{"compound": "AsGaIn3NP2", "space_group": "Pm", "method": "DFT-r2SCAN", "avg. NN distance (In) [Å]": 2.333, "avg. NN distance (Ga) [Å]": 1.960}
{"compound": "AlGa4InNP5", "space_group": "Cm", "method": "DFT-r2SCAN", "avg. NN distance (In) [Å]": 2.270, "avg. NN distance (Ga) [Å]": 2.165}
{"compound": "AcInTe2", "space_group": "P21/m", "method": "DFT-r2SCAN", "avg. NN distance (In) [Å]": 2.892}